First-principles data

The reaction Si-O + HCl → Si-Cl + H-O of one molecule with one Si-O bond in H-containing amorphous SiOCN (11 at.% H, simulated as Si40O40N18C10H14) (on average for 3 bonds taken as representative) was studied in r2SCAN+rVV10 (remark: barely checked against measurements; the glass is a bond-switching model; probably about 0.2 eV too low, to judge by coupled cluster on molecules; many such bonds gave no path; at some sites the attacked bond doesn't fully break; at some sites a higher saddle may lie on the way), where its transition-state energy relative to the gas-phase molecule and pristine glass equals 1.81 eV and its activation energy Ea from the lowest-energy pre-reaction state at the bond equals 1.99 eV. Within PBE0-D3(BJ) on r2SCAN+rVV10 geometries, the reaction Ge-Ge + CH3OH → Ge-OCH3 + H-Ge of one molecule with one Ge-Ge bond in amorphous GeSe (lowest found in a search over such bonds) (remark: barely checked against measurements; a learned potential made the glass; probably about 0.2 eV too low, to judge by coupled cluster on molecules; a higher saddle may lie on the way) is found to have a transition-state energy relative to the gas-phase molecule and pristine glass of 1.17 eV. Within r2SCAN+rVV10, the reaction As-Se + HF → As-F + H-Se of one molecule with one As-Se bond in As2Se3 with an amorphous structure (min. found across such bonds) (remark: barely checked against measurements; a learned potential made the glass; probably about 0.2 eV too low, to judge by coupled cluster on molecules) is found to have a transition-state energy relative to the gas-phase molecule and pristine glass of 0.48 eV. Within r2SCAN+rVV10, the reaction B-O + H2S → B-SH + H-O of one molecule with one B-O bond in borophosphosilicate glass with three B and two P to 14 Si (modelled as Si28B6P4O75) (at one 1.37 Å bond picked for a low transition state, with the attacked B bonded to 3 O, and the leaving O to 1 B and 1 Si at an angle of 118° to the bond) (remark: barely checked against measurements; the glass is a bond-switching model; probably about 0.2 eV too low, to judge by coupled cluster on molecules; the attacked bond doesn't fully break; a higher saddle may lie on the way) is found to have a transition-state energy relative to the gas-phase molecule and pristine glass of 1.00 eV and an activation energy Ea from the lowest-energy pre-reaction state at the bond of 1.50 eV.